Computed values

We ran r²SCAN on TiNb3S6 (P6322) and found that its net magnetic moment μ is 0.00 μB/atom.
We ran r2SCAN+rVV10 on ThHfTe5 (P21/m) and found that its net magnetic moment μ is 0.00 μB/atom.
We ran r²SCAN on MgNi4As2 (P42/mnm) and found that its net magnetic moment μ is 0.00 μB/atom.
When NaAl2I7 (Fdd2) is calculated with GGA-PBE, the net magnetic moment μ is 0.00 μB/atom.
We ran GGA-PBE on cubic rhenium trioxide (Pm-3m) and found that its net magnetic moment μ is 0.00 μB/atom.
When CsAl2F7 (Pmma) is calculated with r2SCAN+rVV10, the net magnetic moment μ is 0.00 μB/atom.
When Y2HfO5 (Cmcm) is calculated with HSE, the net magnetic moment μ is 0.00 μB/atom.
We ran GGA-PBE on Zr2Os3Ir (P63/mmc) and found that its net magnetic moment μ is 0.00 μB/atom.
We ran r2SCAN+rVV10 on RbAg3Se2 (C2/m) and found that its net magnetic moment μ is 0.00 μB/atom.
When LiAl(CN2)2 (R-3m) is calculated with r²SCAN, the net magnetic moment μ is 0.00 μB/atom.
We ran r²SCAN on Mn3Ru (I4/mmm) and found that its net magnetic moment μ is 1.01 μB/atom.
We ran r²SCAN on PbZrO4 (I41/a) and found that its net magnetic moment μ is 0.00 μB/atom.
We ran r²SCAN on CdCrF6 (R-3) and found that its net magnetic moment μ is 0.25 μB/atom.
We ran GGA-PBE on AgCuF7 (Imma) and found that its net magnetic moment μ is 0.11 μB/atom.
When LiCuB2Se4 (I-4) is calculated with HSE, the net magnetic moment μ is 0.00 μB/atom.
We ran r2SCAN+rVV10 on RbCrCl3 (C2/c) and found that its net magnetic moment μ is 0.00 μB/atom.